Simulation summary

Task: estimate the r2SCAN+rVV10 result for Pb6HgCl12 (R-3).
Answer: nearest-neighbour Pb–Cl distance 2.83 Å and nearest-neighbour Hg–Cl distance 3.66 Å